Crystal, Case, Theory, Remark, Result
Cd on the Al site at the 180° domain boundary on the (11-20) plane in wurtzite AlN, "the armchair inversion boundary, charge -1, one defect per 107 Å² of wall, wall moving held flat", LDA on r2SCAN+rVV10 geometries, "not checked against measurements; uncorrected for its images' field, which can attract the wall", "domain-wall step barrier through the defect, easier direction 1.883 eV; domain-wall step barrier through the defect, harder direction 1.883 eV; overall activation energy for the domain wall to cross the defect, easier direction 2.167 eV; overall barrier to wall passage through the defect, higher-barrier direction 2.168 eV"
(001)-oriented ferroelectric KNbO3 film (P4mm) sandwiched between short-circuited rhodium-terminated RhAl(001) electrodes, "16 cation planes thick, ending in NbO2 below and KO above, CsCl-type RhAl strained to fit the film, abrupt single-domain model, polarized toward the top interface, reached by spontaneous reversal from the opposite polarity, planes counted from the interface that the polarization points away from", r2SCAN+rVV10, not checked against measurements; the electrode is strained by up to 5.6%, cation ⟨q_Bader⟩ in cation layer 13 2.85 e; cation ⟨q_Bader⟩ in cation layer 14 0.83 e; cation ⟨q_Bader⟩ in cation layer 15 2.80 e; cation ⟨q_Bader⟩ in cation layer 16 0.78 e
baddeleyite (ZrO2), "Nb(Zr)–Ge(Zr) center, in its lowest form at each charge", DD-r2SCAN, the supercell may bias an open shell's anisotropy; not checked against measurements, "strain derivative of the defect formation energy, dE_f/dε, for biaxial tension in the (001) plane, q = -2, E_F at the VBM -145 meV/%; dE_f/dε (uniaxial stress ∥ [100], tensile ε > 0, q = -2, E_F = E_VBM) -153 meV/%"
"2×1-reconstructed Ge(001), otherwise Cl-terminated", "reaction NH3(g) → NH2* + H* (dissociative adsorption) at the two atoms of one dimer (bare Ge and bare Ge), 2.56 nm² cell", r2SCAN+rVV10, -, "difference in zero-point energy between the transition state and the adsorbed state -0.21 eV; zero-point vibrational contribution to the energy of the activated complex, relative to the separated reactants -0.07 eV; zero-point correction to E_ads before reaction 0.14 eV; zero-point correction to ΔE_rxn, from the separated reactants to the product -0.04 eV"
pristine Ir(111), "surface Ir atom (bonded to 9 Ir, and to Ti of the adsorbate; 0.1 Å above the adsorbate-free surface's top heavy atom) beside intact adsorbed TiBr4, coverage 0.98 per nm²", PBEsol ΔSCF on r2SCAN+rVV10 geometries, "its lab check passed, but had no case like this", "Ir 4f7/2 binding energy (referenced to the Fermi level, calibrated to one measured line) 60.48 eV; XPS chemical shift of Ir 4f7/2 from the substrate component -0.32 eV"
"MFM capacitor at V = 0 (film: Pca21 ZrO2 (001), both electrodes: MoN (0001) with Mo termination)", "8 cation planes thick, NiAs-type MoN strained to fit the film, abrupt single-domain model, polarization counted from cubic fluorite", TASK on r2SCAN+rVV10 geometries, the same calculation in r2SCAN+rVV10 missed its lab check; the electrode is strained by up to 7.6%; includes any change in the interface's bonding, electron barrier with polarization pointing away from the electrode minus that with it pointing toward the electrode -0.98 eV
Ga adatom on free-standing O-doped 1H-MoTe2 monolayer (one upper-face Te replaced by O), -, RPBE on r2SCAN+rVV10 geometries, the same calculation in r2SCAN+rVV10 missed its lab check, "binding strength at the deepest site, measured from the isolated atom (positive if bound) 1.27 eV; E_TS − E_free atom for penetration through the sheet 1.24 eV; most favourable site energy, adatom on the perfect sheet taken as zero -0.51 eV; energy relative to an adatom on the pristine sheet at the transition state for passing through 2.00 eV"
exchange reaction SnHCl(g) + BH3(g) → SnH2(g) + BH2Cl(g), -, collision-limit rate theory on PW6B95-D3(BJ)//ωB97X-D3(BJ), "not checked against measurements; no saddle was found, and the real rate may be far lower; the pair may be trapped as a complex", log10 of the upper-bound bimolecular rate constant in cm³/(molecule·s) at 100 °C (high-pressure limit) -14.6; log10 of the upper-bound bimolecular rate constant in cm³/(molecule·s) at 200 °C (high-pressure limit) -13.5; log10 of the upper-bound bimolecular rate constant in cm³/(molecule·s) at 300 °C (high-pressure limit) -12.7; log10 of the upper-bound bimolecular rate constant in cm³/(molecule·s) at 400 °C (high-pressure limit) -12.1
4H-SiC, "Pt(i) center, 4H polytype, charge +1, spin 1/2, about C1 symmetry, nucleus: Pt with 3 C at 1.93 to 2.18 Å and 4 Si at 2.14 to 2.53 Å, part of the defect, 1.93 Å from the atom with the most spin", r2SCAN on HSE06 geometries, "transition-metal guests' couplings missed their lab check; the orbital term is left out, and may be large; in a test radical the isotropic part was over 25% off the all-electron value", anisotropic ¹⁹⁵Pt hyperfine coupling constant b (A∥ = a + 2b) -79.2 MHz
surface reaction O2_ads → 2 O_ads at the Hf/N-terminated (100) surface of HfN, -, optB88-vdW//rev-vdW-DF2, not checked against measurements, reaction energy with each species adsorbed separately -3.21 eV
bixbyite In2O3, "Sn(In)–Mg(In) center, in its lowest form at each charge", r²SCAN, one charge would lose its carrier to a band; not checked against measurements, trap level E_t − E_v (+/0) -0.03 eV; pressure coefficient of the (+1/0) transition level relative to the valence band maximum -1 meV/GPa; pressure coefficient of the depth of the (+1/0) charge transition level below the conduction band edge 35 meV/GPa
pristine Rh(111), "C atom (in a molecule with no bond to the surface; bonded to 3 H and C; one of 3 alike) of intact adsorbed GaEt3, coverage 1.01 per nm²", PBEsol ΔSCF on r2SCAN+rVV10 geometries, "not checked against measurements; at best metastable, as a reacted form is lower; a charge-transfer final state, so the main line may lie higher", "C 1s CLS (reference: C bonded to 3 H and C in gas-phase Et3Ga, work function φ of the adsorbate-free surface added) -0.77 eV"